According to r2SCAN, CuCrVS4 (Imma) has a formation energy of -0.95 eV per atom.
According to r2SCAN+rVV10, monoclinic C<sub>18</sub>H<sub>16</sub>Br<sub>2</sub>N<sub>4</sub> (P2<sub>1</sub>/c, no. 14) has a formation energy of 0.06 eV per atom.
According to r2SCAN, rhombohedral Sr<sub>2</sub>LaAl<sub>9</sub> (R-3m, no. 166) has a formation energy of -0.30 eV per atom.
According to r2SCAN, orthorhombic Cd<sub>2</sub>SiAs<sub>4</sub> (Pnma, no. 62) has a formation energy of -0.17 eV per atom.
At the r2SCAN+rVV10 level, tetragonal YScSb (I4/mmm, no. 139) shows a formation energy of -1.01 eV per atom.
According to r2SCAN, monoclinic Cs<sub>2</sub>SnW<sub>3</sub>O<sub>12</sub> (C2, no. 5) has a formation energy of -2.32 eV per atom.
At the r2SCAN level, cubic Tm<sub>6</sub>Mn<sub>23</sub> (Fm-3m, no. 225) shows a formation energy of -0.12 eV per atom.
According to r2SCAN, trigonal InRh<sub>2</sub>Te<sub>3</sub> (P-3m1, no. 164) has a formation energy of -0.40 eV per atom.
According to r2SCAN, monoclinic VNi<sub>3</sub>Pt (Cm, no. 8) has a formation energy of -0.25 eV per atom.
According to r2SCAN+U, tetragonal Fr<sub>3</sub>WF<sub>7</sub> (P4/mbm, no. 127) has a formation energy of -2.92 eV per atom.
According to r2SCAN, trigonal NaMgNiIO<sub>6</sub> (P312, no. 149) has a formation energy of -1.23 eV per atom.
According to r2SCAN, orthorhombic Ni<sub>3</sub>Bi<sub>2</sub> (Ibam, no. 72) has a formation energy of 0.11 eV per atom.
At the r2SCAN+rVV10 level, LiTl2CuSe2 (Ibam) shows a formation energy of -0.59 eV per atom.
At the r2SCAN level, monoclinic YPt<sub>3</sub>Ga<sub>6</sub> (P2<sub>1</sub>/m, no. 11) shows a formation energy of -0.74 eV per atom.
At the r2SCAN level, orthorhombic Y<sub>3</sub>AsO<sub>6</sub> (Cmc2<sub>1</sub>, no. 36) shows a formation energy of -3.19 eV per atom.
According to r2SCAN, rhombohedral Sc<sub>2</sub>RuAl<sub>3</sub> (R-3m, no. 166) has a formation energy of -0.66 eV per atom.